Simulation summary

With rev-vdW-DF2, we obtain for a 2-atom Bi cluster on Si(100)-(2×1):H with one H on each dimer atom (lowest-energy geometry found, no chemical reaction with the support) (remark: the same calculation in r2SCAN+rVV10 missed its lab check; rests on an intact structure that is metastable against reacting with the surface) a −E_form per atom of the adsorbed cluster, relative to isolated adatoms (positive = stable) of 1.33 eV and an energy required to detach a single atom from the cluster onto the bare surface as an isolated adatom of 2.65 eV.
Calculations on Mo2 supported on trimethylsilylated α-cristobalite SiO2(101) with OSiMe3 and OH surface densities of 2.4 and 2.4 nm⁻², respectively (lowest-energy geometry found, no chemical reaction with the support) with rev-vdW-DF2 (remark: the same calculation in r2SCAN+rVV10 missed its lab check; an atom lies within the surface; may include a change of the surface itself; rests on an intact structure that is metastable against reacting with the surface) yield a −E_form per atom of the adsorbed cluster, relative to isolated adatoms (positive = stable) of 2.22 eV and an energy required to detach a single atom from the cluster onto the bare surface as an isolated adatom of 4.43 eV.
Calculations on In_4/m-HfO2(-111) (clean surface) (lowest-energy geometry found, no chemical reaction with the support) with r2SCAN+rVV10 (remark: this method missed its lab check) yield a −E_form per atom of the adsorbed cluster, relative to isolated adatoms (positive = stable) of 0.46 eV, an energy required to detach a single atom from the cluster onto the bare surface as an isolated adatom of 0.61 eV, an Eb = (E_slab + n E_atom − E_cluster/slab)/n of 2.00 eV and an E_frag (2 + 2 atoms, fragments adsorbed) of 0.94 eV.
Calculations on a 6-atom Rh cluster on bare α-Al2O3(0001) (lowest form found, unreacted with the surface) with r2SCAN+rVV10 (remark: this method missed its lab check; the flat form isn't level) yield a −E_form per atom of the adsorbed cluster, relative to isolated adatoms (positive = stable) of 1.65 eV, an energy required to detach a single atom from the cluster onto the bare surface as an isolated adatom of 2.20 eV, a ΔE per atom relative to bulk metal of 2.03 eV, an Eb = (E_slab + n E_atom − E_cluster/slab)/n of 3.76 eV, an E_frag (4 + 2 atoms, fragments adsorbed) of 2.94 eV and an E_frag (3 + 3 atoms, fragments adsorbed) of 3.58 eV.
With r2SCAN+rVV10, we obtain for In_4 cluster on graphene (lowest-energy geometry found, no chemical reaction with the support) (remark: this method missed its lab check) a −E_form per atom of the adsorbed cluster, relative to isolated adatoms (positive = stable) of 0.60 eV, an energy required to detach a single atom from the cluster onto the bare surface as an isolated adatom of 1.29 eV, an Eb = (E_slab + n E_atom − E_cluster/slab)/n of 1.47 eV and an E_frag (2 + 2 atoms, fragments adsorbed) of 1.57 eV.
With DFT (PBEsol), we obtain for W_4 cluster on the bare TiN(111) surface with Ti as the outermost layer (lowest-energy geometry found, no chemical reaction with the support) (remark: the same calculation in r2SCAN+rVV10 missed its lab check; includes a change of the slab's own moment; the program warned about an electronic state; the slab's magnetism may be an artefact) a −E_form per atom of the adsorbed cluster, relative to isolated adatoms (positive = stable) of 1.31 eV and an energy required to detach a single atom from the cluster onto the bare surface as an isolated adatom of 1.94 eV.
With DFT (PBEsol), we obtain for a 5-atom Al cluster on θ-TaN(0001), with a full layer of NH in the places of the next N (lowest form found, unreacted with the surface) (remark: the same calculation in r2SCAN+rVV10 missed its lab check; an idealized termination) a −E_form per atom of the adsorbed cluster, relative to isolated adatoms (positive = stable) of -0.47 eV, a ΔE per atom relative to bulk metal of 0.50 eV, an Eb = (E_slab + n E_atom − E_cluster/slab)/n of 3.31 eV and an E_frag (3 + 2 atoms, fragments adsorbed) of -0.32 eV.
With rev-vdW-DF2, we obtain for a 4-atom Cu cluster on monolayer 1T-HfS2 (lowest form found, unreacted with the surface) (remark: the same calculation in r2SCAN+rVV10 missed its lab check) a −E_form per atom of the adsorbed cluster, relative to isolated adatoms (positive = stable) of -0.18 eV, an energy required to detach a single atom from the cluster onto the bare surface as an isolated adatom of 0.06 eV, a ΔE per atom relative to bulk metal of 1.19 eV, an Eb = (E_slab + n E_atom − E_cluster/slab)/n of 2.41 eV and an E_frag (2 + 2 atoms, fragments adsorbed) of 0.52 eV.
With r2SCAN+rVV10, we obtain for 6-atom nickel cluster on the (0001) surface of ruthenium (lowest-energy geometry found, no chemical reaction with the support) (remark: this method missed its lab check) a −E_form per atom of the adsorbed cluster, relative to isolated adatoms (positive = stable) of 0.43 eV, a ΔE per atom relative to bulk metal of 0.37 eV, an Eb = (E_slab + n E_atom − E_cluster/slab)/n of 4.48 eV, an E_frag (4 + 2 atoms, fragments adsorbed) of 1.22 eV and an E_frag (3 + 3 atoms, fragments adsorbed) of 1.07 eV.
With r2SCAN+rVV10, we obtain for 3-atom Ir nucleus on a substrate-free MoS2 monolayer with one S vacancy for every 16 top S sites (lowest-energy geometry found, no chemical reaction with the support) (remark: this method missed its lab check; each separated part has a vacancy of its own) a −E_form per atom of the adsorbed cluster, relative to isolated adatoms (positive = stable) of -0.12 eV and an energy required to detach a single atom from the cluster onto the bare surface as an isolated adatom of 0.47 eV.
Calculations on Al_2 on clean MgO(100) (lowest-energy geometry found, no chemical reaction with the support) with DFT (PBEsol) (remark: the same calculation in r2SCAN+rVV10 missed its lab check) yield a −E_form per atom of the adsorbed cluster, relative to isolated adatoms (positive = stable) of 0.69 eV, an energy required to detach a single atom from the cluster onto the bare surface as an isolated adatom of 1.39 eV, a ΔE per atom relative to bulk metal of 1.71 eV and an Eb = (E_slab + n E_atom − E_cluster/slab)/n of 2.10 eV.
Calculations on a 5-atom Au cluster on Pt(111) (lowest form found, unreacted with the surface) with r2SCAN+rVV10 (remark: this method missed its lab check; a larger cell may hold a lower, longer shape; the program warned about an electronic state) yield a −E_form per atom of the adsorbed cluster, relative to isolated adatoms (positive = stable) of 0.27 eV, an energy required to detach a single atom from the cluster onto the bare surface as an isolated adatom of 0.45 eV, a ΔE per atom relative to bulk metal of 0.19 eV, an Eb = (E_slab + n E_atom − E_cluster/slab)/n of 3.62 eV and an E_frag (3 + 2 atoms, fragments adsorbed) of 0.67 eV.
Calculations on Ru_4 on clean TaC(100) (lowest-energy geometry found, no chemical reaction with the support) with DFT (PBEsol) (remark: the same calculation in r2SCAN+rVV10 missed its lab check; its magnetic state differs between methods) yield a −E_form per atom of the adsorbed cluster, relative to isolated adatoms (positive = stable) of 0.80 eV, an energy required to detach a single atom from the cluster onto the bare surface as an isolated adatom of 1.14 eV, a ΔE per atom relative to bulk metal of 1.30 eV, an Eb = (E_slab + n E_atom − E_cluster/slab)/n of 6.46 eV and an E_frag (2 + 2 atoms, fragments adsorbed) of 1.22 eV.
With rev-vdW-DF2, we obtain for iridium cluster (n = 2) on a monolayer WSe2 support (lowest-energy geometry found, no chemical reaction with the support) (remark: the same calculation in r2SCAN+rVV10 missed its lab check; rests on an intact structure that is metastable against reacting with the surface; its magnetic state differs between methods) a −E_form per atom of the adsorbed cluster, relative to isolated adatoms (positive = stable) of 0.58 eV, an energy required to detach a single atom from the cluster onto the bare surface as an isolated adatom of 1.17 eV, a ΔE per atom relative to bulk metal of 4.29 eV and an Eb = (E_slab + n E_atom − E_cluster/slab)/n of 3.42 eV.
With DFT (PBEsol), we obtain for the Ru_n cluster (n = 2) on a clean wurtzite ZnO(10-10) slab (lowest-energy geometry found, no chemical reaction with the support) (remark: the same calculation in r2SCAN+rVV10 missed its lab check; rests on an intact structure that is metastable against reacting with the surface) a −E_form per atom of the adsorbed cluster, relative to isolated adatoms (positive = stable) of 1.63 eV, an energy required to detach a single atom from the cluster onto the bare surface as an isolated adatom of 3.27 eV, a ΔE per atom relative to bulk metal of 3.62 eV and an Eb = (E_slab + n E_atom − E_cluster/slab)/n of 4.14 eV.
Calculations on supported Pt_3 cluster on bare β-phase Mo2N(001) (lowest-energy geometry found, no chemical reaction with the support) with DFT (PBEsol) (remark: the same calculation in r2SCAN+rVV10 missed its lab check; rests on an intact structure that is metastable against reacting with the surface; the flat form isn't level) yield a −E_form per atom of the adsorbed cluster, relative to isolated adatoms (positive = stable) of -0.22 eV, an energy required to detach a single atom from the cluster onto the bare surface as an isolated adatom of 0.92 eV and a ΔE per atom relative to bulk metal of 0.21 eV.
With DFT (PBEsol), we obtain for Al_5 on clean ZrN(100) (lowest-energy geometry found, no chemical reaction with the support) (remark: the same calculation in r2SCAN+rVV10 missed its lab check) a −E_form per atom of the adsorbed cluster, relative to isolated adatoms (positive = stable) of 0.33 eV, an energy required to detach a single atom from the cluster onto the bare surface as an isolated adatom of 0.12 eV, a ΔE per atom relative to bulk metal of 0.11 eV, an Eb = (E_slab + n E_atom − E_cluster/slab)/n of 3.70 eV and an E_frag (3 + 2 atoms, fragments adsorbed) of 0.27 eV.
With rev-vdW-DF2, we obtain for Co_2 on clean InP(110) (minimum-energy geometry found, adsorbate–surface reaction allowed) (remark: the same calculation in r2SCAN+rVV10 missed its lab check; an atom lies within the surface; it reacts with the surface, and a lower structure may well be missing) a −E_form per atom of the adsorbed cluster, relative to isolated adatoms (positive = stable) of 1.15 eV, a ΔE per atom relative to bulk metal of 0.72 eV and an Eb = (E_slab + n E_atom − E_cluster/slab)/n of 4.45 eV.
With rev-vdW-DF2, we obtain for a 6-atom Ti cluster on single-layer hexagonal BN (lowest-energy geometry found, no chemical reaction with the support) (remark: the same calculation in r2SCAN+rVV10 missed its lab check) a −E_form per atom of the adsorbed cluster, relative to isolated adatoms (positive = stable) of 2.42 eV, an energy required to detach a single atom from the cluster onto the bare surface as an isolated adatom of 3.22 eV, a ΔE per atom relative to bulk metal of 2.03 eV, an Eb = (E_slab + n E_atom − E_cluster/slab)/n of 3.35 eV, an E_frag (4 + 2 atoms, fragments adsorbed) of 3.76 eV and an E_frag (3 + 3 atoms, fragments adsorbed) of 2.93 eV.
With DFT (PBEsol), we obtain for 2-atom indium cluster on the (100) surface of copper (lowest-energy geometry found, no chemical reaction with the support) (remark: the same calculation in r2SCAN+rVV10 missed its lab check) a −E_form per atom of the adsorbed cluster, relative to isolated adatoms (positive = stable) of 0.02 eV, an energy required to detach a single atom from the cluster onto the bare surface as an isolated adatom of 0.04 eV and an Eb = (E_slab + n E_atom − E_cluster/slab)/n of 3.15 eV.
With DFT (PBEsol), we obtain for 3-atom copper cluster on the (111) surface of rhodium (lowest-energy geometry found, no chemical reaction with the support) (remark: the same calculation in r2SCAN+rVV10 missed its lab check) a −E_form per atom of the adsorbed cluster, relative to isolated adatoms (positive = stable) of 0.27 eV, an energy required to detach a single atom from the cluster onto the bare surface as an isolated adatom of 0.56 eV, a ΔE per atom relative to bulk metal of 0.38 eV and an Eb = (E_slab + n E_atom − E_cluster/slab)/n of 3.70 eV.